Computed values

When neutral Si_i in AuYLaSi3 (Fmmm) (24-atom supercell, elemental reference states) is calculated with HSE06 (remark: doubtful: it includes the strain energy of another functional's geometry), the defect formation enthalpy ΔHf is 2.53 eV.
When neutral Ir_Ta in IrTaO4 (C2/m) (48-atom supercell, elemental reference states) is calculated with r2SCAN, the defect formation enthalpy ΔHf is 9.06 eV.
When neutral Va_Sn in SnY2N (R-3m) (28-atom supercell, elemental reference states) is calculated with PBEsol, the defect formation enthalpy ΔHf is 2.32 eV.
We ran HSE06 on a neutral Se-on-Pb antisite (next to 5 Se and 1 Te) in Pb6Sn2Se3Te5 (Amm2) (32-atom cell, from the pure elements) (remark: doubtful: it includes the strain energy of another functional's geometry) and found that its defect formation enthalpy ΔHf is 2.67 eV.
We ran MS0 on neutral C_i in In3La9N2 (P-3m1) (28-atom supercell, elemental reference states) (remark: doubtful: it includes the strain energy of another functional's geometry) and found that its defect formation enthalpy ΔHf is -1.08 eV.
When neutral Ga_C in GaMo2TiC2 (P63/mmc) (48-atom supercell, elemental reference states) is calculated with r²SCAN+SOC, the defect formation enthalpy ΔHf is 4.43 eV.
When neutral Va_Hf (8-fold site) in ordered HfS0.5Te1.5 (C2/m) (36-atom supercell, elemental reference states) is calculated with r²SCAN+rVV10 (remark: doubtful: it includes the strain energy of another functional's geometry), the defect formation enthalpy ΔHf is 5.27 eV.
We ran MACE-MPA-0 (machine-learned potential) on neutral Va_Ni (next to 5 Ge, 4 Ni and 4 Pd) in Ni5Pd3Ge4 (Pm) (24-atom supercell, elemental reference states) and found that its defect formation enthalpy ΔHf is 0.68 eV.
When neutral W_Mo (site 2 of 3) in Mo3W2Ta2P7 (P3m1) (56-atom supercell, elemental reference states) is calculated with PET-OMat-S (machine-learned potential), the defect formation enthalpy ΔHf is 0.47 eV.
When neutral Va_Pt (next to 9 Pt and 3 W) in Pt5W (R32) (supercell of 24 atoms, under tungsten-rich conditions) is calculated with PBEsol, the defect formation enthalpy ΔHf is 1.34 eV.
We ran rVV10 on neutral Va_Mo (site 1 of 2) in Mo2NbTaS8 (Pmm2) (24-atom supercell, elemental reference states) and found that its defect formation enthalpy ΔHf is 5.96 eV.
We ran r2SCAN on a neutral Pt-on-Mn antisite in MnPt2Cu5 (Pbam) (32-atom cell, from the pure elements) and found that its defect formation enthalpy ΔHf is 0.77 eV.
When neutral O_i in W2InKO8 (P-3m1) (36-atom supercell, elemental reference states) is calculated with HSE06, the defect formation enthalpy ΔHf is 1.15 eV.
We ran PBEsol on a neutral P vacancy (site 3 of 6) in InAlP2 (Pmm2) (24-atom cell, from the pure elements) and found that its defect formation enthalpy ΔHf is 3.05 eV.
We ran r2SCAN on neutral Na_Li in LiNaPo (P4/nmm) (24-atom supercell, elemental reference states) and found that its defect formation enthalpy ΔHf is 0.41 eV.
When neutral Va_Sb (5-fold site) in Rh4YSr2Sb3 (P-4m2) (30-atom supercell, elemental reference states) is calculated with r²SCAN+SOC (remark: doubtful: it includes the strain energy of another functional's geometry), the defect formation enthalpy ΔHf is 3.77 eV.
When neutral Ir_As in Ir6SrSiAs3 (P-6m2) (33-atom supercell, elemental reference states) is calculated with HSE06 (remark: doubtful: it includes the strain energy of another functional's geometry), the defect formation enthalpy ΔHf is 2.53 eV.
We ran PBEsol on a neutral H interstitial in LaIrCoO6 (P312) (27-atom cell, from the pure elements) and found that its defect formation enthalpy ΔHf is -0.82 eV.
We ran PET-OMAD-S (machine-learned potential) on neutral Va_Zn in Zn2HgSeTe2 (I-4m2) (30-atom supercell, elemental reference states) and found that its defect formation enthalpy ΔHf is 1.97 eV.
When neutral Va_Te (site 1 of 2) in In5Te6 (C2/m) (supercell of 33 atoms, under indium-rich conditions) is calculated with PBEsol, the defect formation enthalpy ΔHf is 1.04 eV.
We ran r²SCAN+rVV10 on neutral Ru_i in RuZrI6 (P31m) (24-atom supercell, elemental reference states) and found that its defect formation enthalpy ΔHf is 2.49 eV.
We ran LDA on a neutral S vacancy (site 1 of 4) in NbMoS2Se2 (Pm) (24-atom cell, from the pure elements) (remark: doubtful: it includes the strain energy of another functional's geometry) and found that its defect formation enthalpy ΔHf is 4.25 eV.
When a neutral Al vacancy in Y2InAlN4 (Pm) (32-atom cell, from the pure elements) is calculated with r2SCAN, the defect formation enthalpy ΔHf is 7.74 eV.
When neutral Va_Mo (site 1 of 2) in MoZrN2 (R-3) (48-atom supercell, elemental reference states) is calculated with PBEsol, the defect formation enthalpy ΔHf is 2.08 eV.